Relaxed structures from a DFT study of C on Sb's site at the Al core of the 30° Shockley partial in AlSb (F-43m)

They can include metastable forms and reference structures, such as a clean host or a free molecule. Learned potentials proposed many of the starting structures, and made any amorphous part.

The defect in the dipole's cell (Al288CSb287, charge -1), relaxed in r2SCAN:
576
Lattice="23.3494 -21.4254 1.0394 22.1577 21.4254 -0.9375 0 0 17.4789" pbc="T T T"
Sb 13.608 10.276 -0.404
Al 31.301 11.125 -0.333
Al 16.141 11.191 -0.279
Sb 16.155 13.886 -0.273
Sb 18.727 6.696 -0.209
Sb 26.313 6.667 -0.175
Al 28.831 7.549 -0.236
Al 21.261 7.569 -0.173
Sb 21.229 10.243 -0.189
Sb 28.793 10.222 -0.241
Al 23.756 11.124 -0.184
Al 18.711 14.72 -0.166
Al 26.274 14.687 -0.18
Sb 23.874 3.107 -0.087
Al 18.801 4.023 -0.135
Al 26.392 3.993 -0.114
Sb 23.755 13.799 -0.146
Sb 18.787 17.39 -0.072
Sb 26.298 17.363 -0.098
Al 24.014 0.434 0.045
Al 21.318 18.293 -0.045
Sb 14.118 -0.486 0.137
Al 16.574 0.462 0.05
Al 14.143 -3.17 0.3
Al 29.284 -3.114 0.255
Sb 31.911 -7.556 0.424
Sb 34.465 -3.909 0.419
Al 11.688 -6.875 0.498
Al 34.442 -6.599 0.529
Sb 11.714 -4.242 0.507
Sb 9.139 -7.642 0.64
Al 6.643 -3.155 0.771
Al 37.02 -3.034 0.908
Sb 6.691 -0.46 0.931
Al 4.24 0.484 1.042
Sb 37.173 -0.369 1.147
Sb 44.811 -0.446 1.129
Al 42.278 0.45 1.157
Sb 4.602 3.141 1.318
Al 7.17 4.013 1.394
Al 37.586 3.997 1.523
Sb 7.233 6.693 1.495
Sb 37.623 6.68 1.625
Al 9.785 7.556 1.702
Sb 12.438 3.08 1.827
Sb 35.069 3.228 1.801
Al 32.601 7.586 1.789
Sb 32.575 10.254 1.824
Al 12.341 11.186 1.764
Sb 14.907 6.698 1.868
Sb 30.101 6.666 1.936
Sb 17.416 10.281 1.923
Sb 10.433 -0.67 2.001
Al 14.966 4.018 1.954
Al 30.177 3.987 1.995
Sb 22.527 6.675 2.021
Al 17.441 7.598 1.955
Al 25.052 7.555 2.011
Sb 25.014 10.23 1.999
Al 19.958 11.143 1.99
Al 27.534 11.111 1.953
Sb 19.968 13.819 2.023
Sb 27.522 13.783 1.988
Al 22.498 14.706 2.044
Sb 32.735 -0.465 2.134
Sb 20.076 3.124 2.074
Sb 27.665 3.102 2.07
Al 22.603 4.001 2.087
Sb 22.552 17.383 2.134
Al 25.075 18.283 2.112
Sb 25.323 -0.458 2.222
Al 27.843 0.43 2.179
Al 20.245 0.453 2.25
Al 22.889 -17.402 2.342
Sb 17.736 -0.445 2.295
Al 12.818 0.451 2.254
Sb 20.364 -18.303 2.365
Sb 22.978 -14.725 2.434
Al 25.505 -13.83 2.448
Al 22.991 -6.69 2.449
Sb 22.933 -4.015 2.378
Al 17.881 -3.121 2.406
Al 25.458 -3.13 2.384
Al 17.962 -13.83 2.487
Sb 17.974 -11.153 2.526
Sb 25.54 -11.151 2.481
Al 20.488 -10.259 2.479
Al 28.073 -10.262 2.53
Sb 20.47 -7.582 2.464
Sb 28.07 -7.584 2.502
Al 15.423 -6.711 2.549
Sb 15.38 -4.033 2.5
Sb 30.568 -4.013 2.486
Al 33.099 -3.084 2.538
Al 30.604 -6.688 2.585
Al 10.401 -3.288 2.62
Al 35.081 0.67 2.562
Sb 33.163 -11.174 2.691
Al 12.938 -10.299 2.674
Sb 12.924 -7.633 2.71
Sb 35.712 -7.547 2.745
Al 7.877 -6.765 2.841
Sb 7.887 -4.098 2.906
Al 38.258 -6.675 2.974
Al 8.151 0.455 3.005
Sb 38.311 -4.001 3.07
Al 40.874 -3.138 3.16
Sb 3.041 -0.457 3.222
Al 0.535 0.457 3.268
Sb 41.113 -0.469 3.366
Al 38.609 0.402 3.373
Sb 8.495 3.083 3.564
Sb 38.786 3.092 3.71
Al 36.381 7.569 3.837
Al 11.073 3.917 3.945
Sb 11.07 6.622 3.918
Al 33.876 4.159 3.995
Sb 33.836 6.799 3.99
Al 13.605 7.566 4.032
Sb 13.607 10.261 3.976
Al 31.32 11.117 4.034
Al 28.844 7.556 4.128
Sb 28.802 10.23 4.125
Al 16.146 11.158 4.11
Sb 16.164 13.839 4.139
Sb 16.255 3.123 4.181
Sb 31.429 3.099 4.177
Al 18.79 4.02 4.238
Sb 18.716 6.7 4.161
Sb 26.326 6.667 4.191
Al 21.254 7.569 4.197
Sb 21.225 10.246 4.179
Al 23.754 11.131 4.185
Sb 23.759 13.81 4.219
Al 18.707 14.71 4.215
Al 26.283 14.698 4.187
Al 31.532 0.404 4.346
Sb 23.883 3.108 4.279
Al 26.4 3.991 4.252
Sb 18.76 17.384 4.312
Sb 26.335 17.38 4.268
Al 21.295 18.284 4.334
Sb 21.549 -0.45 4.422
Sb 29.029 -0.464 4.423
Al 24.06 0.437 4.402
Al 16.412 0.457 4.448
Sb 24.14 -18.293 4.525
Al 26.68 -17.39 4.546
Al 19.128 -17.412 4.577
Sb 26.77 -14.713 4.637
Al 21.72 -13.831 4.628
Sb 24.257 -7.582 4.644
Sb 19.154 -4.02 4.586
Sb 26.734 -4.024 4.594
Al 21.666 -3.124 4.555
Al 29.263 -3.126 4.638
Sb 13.881 -0.467 4.564
Sb 19.204 -14.73 4.662
Al 29.31 -13.824 4.708
Sb 21.746 -11.151 4.663
Sb 29.354 -11.142 4.73
Al 16.721 -10.27 4.724
Al 24.269 -10.259 4.663
Sb 16.7 -7.595 4.717
Al 19.21 -6.695 4.652
Al 26.787 -6.698 4.674
Al 14.101 -3.14 4.674
Sb 14.221 -11.191 4.816
Sb 31.915 -7.554 4.795
Sb 34.483 -3.904 4.794
Al 31.896 -10.247 4.851
Al 11.631 -6.707 4.879
Al 34.451 -6.605 4.897
Sb 11.594 -4.006 4.892
Sb 9.136 -7.635 5.009
Al 6.704 -3.159 5.136
Sb 6.944 -0.472 5.242
Al 35.131 0.693 5.19
Al 37.065 -3.086 5.267
Al 4.403 0.453 5.373
Sb 44.796 -0.459 5.547
Al 42.295 0.451 5.613
Sb 37.458 -0.462 5.669
Sb 4.62 3.126 5.676
Al 7.181 4.003 5.743
Al 37.605 4.053 5.937
Sb 7.24 6.686 5.853
Sb 37.631 6.719 6.016
Sb 35.117 3.206 6.12
Al 9.788 7.556 6.065
Al 12.339 11.191 6.136
Sb 12.398 3.054 6.221
Sb 14.895 6.679 6.248
Al 32.598 7.602 6.213
Sb 32.575 10.264 6.216
Al 14.944 3.993 6.335
Al 30.16 3.998 6.346
Sb 30.097 6.675 6.311
Al 17.433 7.585 6.337
Sb 17.414 10.269 6.315
Al 27.534 11.104 6.321
Sb 20.084 3.124 6.438
Sb 27.654 3.103 6.447
Sb 22.531 6.674 6.386
Al 25.056 7.552 6.375
Sb 25.013 10.226 6.363
Al 19.957 11.137 6.362
Sb 19.971 13.813 6.398
Sb 27.516 13.776 6.359
Al 22.501 14.705 6.414
Sb 32.982 -0.391 6.485
Al 22.611 4 6.454
Sb 22.557 17.382 6.499
Al 25.081 18.288 6.47
Sb 17.768 -0.452 6.597
Sb 25.289 -0.461 6.624
Al 27.796 0.43 6.603
Al 20.271 0.452 6.582
Al 22.888 -17.395 6.726
Sb 20.364 -18.297 6.758
Sb 22.977 -14.717 6.808
Al 25.503 -13.818 6.822
Sb 20.469 -7.578 6.843
Al 22.99 -6.69 6.825
Sb 15.383 -4.043 6.84
Sb 22.93 -4.015 6.756
Al 17.883 -3.127 6.759
Al 25.454 -3.132 6.763
Al 12.664 0.433 6.805
Al 17.976 -13.818 6.867
Sb 17.978 -11.144 6.905
Sb 25.543 -11.14 6.852
Al 20.492 -10.254 6.856
Al 28.078 -10.25 6.904
Sb 28.083 -7.57 6.873
Al 15.429 -6.72 6.903
Sb 30.596 -3.986 6.853
Al 33.132 -3.04 6.91
Al 12.948 -10.321 7.006
Sb 12.931 -7.652 7.003
Al 30.62 -6.668 6.955
Sb 33.164 -11.173 7.061
Sb 35.708 -7.54 7.124
Al 7.872 -6.78 7.218
Al 10.373 -3.282 7.191
Sb 7.865 -4.115 7.309
Al 38.255 -6.675 7.368
Sb 38.295 -4.001 7.484
Sb 3.081 -0.449 7.536
Al 40.858 -3.135 7.554
Al 0.568 0.456 7.63
Al 7.992 0.486 7.552
Sb 10.364 -0.662 7.804
Sb 41.065 -0.463 7.809
Al 38.565 0.45 7.976
Sb 8.457 3.117 7.952
Sb 38.775 3.129 8.13
Al 36.378 7.577 8.234
Al 11.051 3.937 8.326
Sb 11.063 6.638 8.292
Sb 13.608 10.276 8.35
Al 33.892 4.008 8.361
Sb 33.869 6.688 8.361
Al 13.602 7.579 8.404
Al 31.305 11.117 8.413
Sb 16.277 3.121 8.547
Sb 31.401 3.129 8.542
Sb 18.728 6.697 8.531
Al 28.835 7.545 8.505
Sb 21.228 10.243 8.548
Sb 28.794 10.219 8.497
Al 16.143 11.185 8.495
Sb 16.158 13.876 8.544
Al 18.802 4.023 8.603
Al 26.396 3.991 8.63
Sb 26.316 6.665 8.564
Al 21.262 7.569 8.564
Al 23.756 11.124 8.552
Sb 23.754 13.799 8.589
Al 18.712 14.716 8.588
Al 26.273 14.686 8.556
Sb 26.297 17.363 8.638
Al 31.659 0.472 8.655
Sb 23.878 3.106 8.654
Sb 18.783 17.387 8.683
Al 21.315 18.291 8.706
Sb 21.503 -0.448 8.806
Sb 29.139 -0.449 8.767
Al 24.022 0.434 8.795
Al 16.574 0.462 8.788
Sb 24.151 -18.292 8.898
Al 26.691 -17.391 8.907
Al 21.651 -3.122 8.927
Sb 14.118 -0.487 8.875
Al 19.129 -17.408 8.975
Sb 19.208 -14.727 9.044
Sb 26.775 -14.713 9
Al 21.723 -13.828 9.005
Sb 21.753 -11.148 9.036
Al 24.276 -10.253 9.036
Sb 24.269 -7.576 9.015
Al 19.196 -6.692 9.026
Al 26.799 -6.686 9.045
Sb 19.136 -4.015 8.959
Sb 26.754 -4.01 8.964
Al 14.143 -3.172 9.037
Al 29.29 -3.116 9.009
Al 29.318 -13.831 9.073
Sb 29.358 -11.145 9.098
Al 16.709 -10.269 9.1
Sb 16.682 -7.592 9.092
Sb 14.198 -11.169 9.198
Al 31.897 -10.243 9.22
Sb 31.915 -7.55 9.168
Al 11.688 -6.877 9.233
Sb 11.713 -4.244 9.243
Sb 34.465 -3.888 9.183
Al 34.445 -6.585 9.274
Sb 9.14 -7.648 9.38
Al 6.642 -3.155 9.507
Al 37.036 -3.056 9.686
Sb 6.689 -0.459 9.666
Al 4.237 0.486 9.778
Sb 44.822 -0.451 9.929
Al 42.291 0.44 10.029
Sb 4.602 3.145 10.056
Al 7.171 4.019 10.132
Sb 37.296 -0.434 10.183
Sb 7.237 6.701 10.235
Al 37.592 4.006 10.393
Sb 37.629 6.685 10.404
Al 9.788 7.569 10.443
Al 12.345 11.217 10.509
Sb 12.438 3.079 10.565
Sb 35.086 3.191 10.568
Sb 14.909 6.695 10.61
Al 32.609 7.574 10.56
Sb 32.578 10.245 10.574
Sb 10.432 -0.67 10.731
Al 14.967 4.016 10.694
Sb 30.103 6.669 10.683
Al 17.445 7.589 10.702
Al 25.052 7.555 10.748
Sb 25.014 10.229 10.734
Sb 17.424 10.268 10.679
Al 19.963 11.138 10.732
Al 27.535 11.109 10.69
Sb 27.522 13.782 10.723
Sb 20.077 3.121 10.812
Sb 27.666 3.102 10.819
Al 22.604 4.001 10.825
Al 30.175 3.992 10.756
Sb 22.528 6.674 10.758
Sb 19.977 13.812 10.768
Al 22.505 14.7 10.785
Sb 32.809 -0.422 10.912
Sb 22.56 17.374 10.875
Al 25.081 18.281 10.852
Sb 25.338 -0.455 10.976
Sb 17.734 -0.447 11.034
Al 27.864 0.43 10.953
Al 12.817 0.45 10.991
Al 20.243 0.451 10.988
Sb 20.369 -18.306 11.145
Al 22.892 -17.4 11.102
Sb 22.935 -4.012 11.118
Al 17.879 -3.122 11.145
Al 25.46 -3.127 11.127
Sb 22.981 -14.722 11.181
Al 17.968 -13.829 11.249
Al 25.509 -13.824 11.192
Sb 25.547 -11.145 11.223
Al 20.49 -10.257 11.224
Sb 20.471 -7.58 11.206
Sb 28.083 -7.572 11.245
Al 22.992 -6.688 11.191
Sb 15.378 -4.034 11.238
Sb 30.594 -3.99 11.233
Sb 17.976 -11.153 11.273
Al 28.08 -10.25 11.273
Al 15.421 -6.712 11.287
Al 30.618 -6.665 11.331
Al 33.132 -3.046 11.333
Sb 33.171 -11.156 11.433
Al 12.938 -10.301 11.407
Sb 12.922 -7.635 11.445
Al 10.4 -3.287 11.354
Al 35.176 0.656 11.423
Sb 35.722 -7.505 11.496
Al 7.877 -6.765 11.577
Sb 7.886 -4.098 11.641
Al 8.154 0.458 11.738
Al 38.248 -6.58 11.772
Sb 38.279 -3.881 11.931
Al 40.869 -3.121 11.912
Sb 3.07 -0.461 11.97
Al 0.573 0.455 12.033
Sb 40.994 -0.455 12.205
Sb 8.497 3.086 12.3
Sb 38.756 2.989 12.551
Al 36.369 7.595 12.591
Al 38.391 0.221 12.684
Al 11.075 3.921 12.682
Sb 11.073 6.627 12.656
Sb 13.61 10.27 12.712
Al 33.909 4.095 12.781
Sb 33.85 6.751 12.752
Al 13.607 7.573 12.77
Al 31.316 11.122 12.773
Sb 16.255 3.12 12.92
Sb 31.436 3.104 12.933
Sb 18.721 6.689 12.902
Sb 26.323 6.669 12.93
Al 21.256 7.566 12.937
Al 28.84 7.56 12.871
Sb 21.23 10.242 12.919
Sb 28.8 10.233 12.865
Al 23.758 11.127 12.924
Al 16.146 11.17 12.852
Sb 16.171 13.855 12.883
Al 26.288 14.695 12.926
Sb 23.88 3.109 13.019
Al 18.791 4.012 12.977
Al 26.396 3.994 12.994
Sb 23.766 13.805 12.959
Al 18.717 14.713 12.956
Sb 18.772 17.38 13.049
Sb 26.341 17.376 13.006
Al 24.055 0.438 13.142
Al 31.625 0.418 13.144
Al 21.305 18.274 13.074
Sb 29.099 -0.45 13.186
Sb 21.545 -0.45 13.16
Al 16.408 0.455 13.186
Sb 24.159 -18.291 13.273
Al 26.694 -17.381 13.288
Sb 19.152 -4.019 13.326
Sb 26.742 -4.017 13.334
Al 21.664 -3.123 13.294
Sb 13.878 -0.468 13.302
Al 19.091 -17.46 13.358
Sb 19.193 -14.763 13.417
Sb 26.782 -14.702 13.379
Al 21.708 -13.845 13.374
Al 29.323 -13.805 13.449
Sb 21.743 -11.16 13.405
Al 24.267 -10.26 13.403
Sb 24.26 -7.581 13.384
Al 19.209 -6.693 13.392
Al 26.791 -6.692 13.413
Al 14.099 -3.14 13.412
Al 29.274 -3.118 13.38
Sb 29.376 -11.117 13.469
Al 16.719 -10.265 13.466
Sb 16.698 -7.592 13.457
Sb 31.964 -7.494 13.533
Sb 34.626 -3.738 13.548
Sb 14.213 -11.172 13.559
Al 31.919 -10.2 13.589
Al 11.628 -6.703 13.613
Al 34.502 -6.472 13.633
Sb 11.591 -4.002 13.628
Sb 9.133 -7.631 13.747
Al 6.708 -3.159 13.874
Sb 6.967 -0.473 13.98
Al 35.643 0.462 14.024
Al 37.201 -2.431 14.103
Al 4.433 0.455 14.112
Sb 44.819 -0.472 14.292
C 37.433 -0.431 14.357
Al 42.313 0.414 14.363
Sb 4.633 3.129 14.415
Al 7.19 4.009 14.481
Sb 7.248 6.694 14.59
Al 37.6 4.116 14.696
Sb 37.624 6.766 14.764
Al 9.794 7.568 14.801
Sb 35.187 3.069 14.862
Al 32.594 7.603 14.945
Al 12.346 11.216 14.865
Sb 12.398 3.053 14.959
Sb 14.896 6.677 14.983
Sb 17.421 10.26 15.043
Sb 32.572 10.266 14.95
Al 14.944 3.991 15.073
Al 30.158 4.001 15.094
Sb 22.53 6.674 15.127
Sb 30.093 6.678 15.051
Al 17.435 7.578 15.072
Al 25.054 7.554 15.115
Sb 25.013 10.227 15.105
Al 19.961 11.134 15.101
Al 27.534 11.106 15.062
Sb 19.98 13.808 15.135
Sb 27.517 13.777 15.1
Sb 33.172 -0.363 15.238
Sb 20.083 3.122 15.178
Sb 27.651 3.105 15.186
Al 22.608 4.001 15.193
Al 22.509 14.699 15.154
Sb 22.567 17.374 15.238
Al 25.089 18.285 15.208
Sb 17.763 -0.452 15.335
Al 27.797 0.431 15.332
Al 20.265 0.451 15.319
Sb 25.289 -0.46 15.356
Sb 20.387 -18.327 15.506
Al 22.895 -17.396 15.467
Sb 22.98 -14.719 15.549
Sb 22.93 -4.014 15.494
Al 17.881 -3.125 15.499
Al 25.453 -3.13 15.499
Al 12.664 0.432 15.546
Al 17.976 -13.808 15.609
Al 25.505 -13.815 15.561
Sb 17.979 -11.136 15.644
Sb 25.547 -11.138 15.59
Al 20.492 -10.251 15.594
Al 28.082 -10.244 15.641
Sb 20.47 -7.576 15.581
Sb 28.091 -7.565 15.61
Al 15.427 -6.716 15.642
Al 22.99 -6.689 15.563
Sb 15.381 -4.04 15.579
Sb 30.609 -3.977 15.589
Al 33.142 -3.015 15.625
Al 12.938 -10.304 15.745
Sb 12.926 -7.639 15.741
Al 30.629 -6.656 15.687
Sb 33.172 -11.157 15.795
Sb 35.712 -7.507 15.845
Al 10.374 -3.282 15.933
Al 7.872 -6.775 15.957
Sb 7.865 -4.112 16.049
Al 38.232 -6.574 16.052
Al 38.261 0.239 16.081
Sb 38.286 -3.868 16.158
Al 40.871 -3.11 16.28
Sb 3.113 -0.454 16.269
Al 0.607 0.454 16.35
Al 7.998 0.487 16.296
Sb 40.902 -0.438 16.464
Sb 10.367 -0.663 16.552
Sb 8.459 3.118 16.692
Sb 38.74 2.962 16.777
Al 33.914 3.99 17.041
Sb 11.064 6.639 17.027
Al 36.359 7.61 16.966
Al 11.052 3.937 17.064
Sb 33.866 6.678 17.078
Al 13.602 7.579 17.137
Al 31.681 0.45 17.33
Sb 16.276 3.121 17.287
Sb 31.416 3.116 17.269
Sb 21.497 -0.448 17.542
Sb 29.144 -0.447 17.483
Sb 24.167 -18.295 17.631
Al 26.701 -17.39 17.645
Al 19.068 -17.459 17.676
Sb 26.779 -14.713 17.737
Al 21.705 -13.845 17.739
Sb 19.135 -4.013 17.698
Sb 26.75 -4.013 17.699
Al 21.65 -3.121 17.665
Sb 19.19 -14.763 17.772
Al 29.32 -13.832 17.81
Sb 21.745 -11.161 17.772
Sb 29.358 -11.148 17.835
Al 16.707 -10.262 17.837
Al 24.269 -10.261 17.773
Sb 16.681 -7.586 17.83
Sb 24.266 -7.581 17.751
Al 19.196 -6.69 17.764
Al 26.797 -6.69 17.779
Sb 14.19 -11.144 17.936
Al 31.896 -10.247 17.957
